{"formula": "tetragonal Mn₄P₂U", "sg": "P4₂/mnm, No. 136", "xc": "PBEsol", "E_f [eV/atom]": -0.66}
{"formula": "orthorhombic IrRuSe₆Y₈", "sg": "Immm, No. 71", "xc": "OFR2", "remark": "doubtful: it includes the strain energy of another functional's geometry", "E_f [eV/atom]": -1.57}
{"formula": "triclinic AgCa₂MgSr₂", "sg": "P-1, No. 2", "xc": "r²SCAN", "E_f [eV/atom]": -0.09}
{"formula": "trigonal NiRh₂Ru₇", "sg": "P3m1, No. 156", "xc": "HSE06", "E_f [eV/atom]": 0.05}
{"formula": "monoclinic Au₈GeSb₄SiSn₂", "sg": "C2/m, No. 12", "xc": "PET-OMAD-S (machine-learned potential)", "remark": "doubtful: it relaxed to a cell whose proportions differ from the given one's by over 8%", "E_f [eV/atom]": 0.00}
{"formula": "HfNi5", "sg": "F-43m", "xc": "PBEsol", "E_f [eV/atom]": -0.35}
{"formula": "monoclinic Pd₅Zn₆", "sg": "C2/m, No. 12", "xc": "PET-OMat-S (machine-learned potential)", "E_f [eV/atom]": -0.50}
{"formula": "Bi4SiGeO10", "sg": "Cm", "xc": "SCAN", "remark": "doubtful: it includes the strain energy of another functional's geometry", "E_f [eV/atom]": -1.71}
{"formula": "monoclinic Cd₂S₅Se₃Te₂Zn₈", "sg": "C2, No. 5", "xc": "LDA", "remark": "doubtful: it includes the strain energy of another functional's geometry", "E_f [eV/atom]": -0.63}
{"formula": "TaCoNi2", "sg": "I-4m2", "xc": "r²SCAN", "E_f [eV/atom]": -0.19}
{"formula": "orthorhombic AlIrNiY₂", "sg": "Imm2, No. 44", "xc": "LDA", "remark": "doubtful: it includes the strain energy of another functional's geometry", "E_f [eV/atom]": -0.74}
{"formula": "orthorhombic Mo₃Ni₄Ru₆Ta₃", "sg": "Fmm2, No. 42", "xc": "MACE-MPA-0 (machine-learned potential)", "E_f [eV/atom]": -0.02}